Calculated properties

| crystal | symmetry | theory | remark | formation energy [eV per atom] |
|---|---|---|---|---|
| Br$_{4}$Cd$_{3}$Cl$_{2}$ | P-1, no. 2 | r2SCAN+D3(BJ) | - | -1.28 |
| GeNi$_{2}$Si | Pmc2$_{1}$, no. 26 | PBE | doubtful: it includes the strain energy of another functional's geometry | -0.34 |
| intermetallic Ir$_{2}$RhAl$_{3}$ | P-3m1, no. 164 | LAK | - | -1.10 |
| NbO$_{10}$Sb$_{2}$Ta | P1, no. 1 | MACE-MPA-0 (machine-learned potential) | - | -2.15 |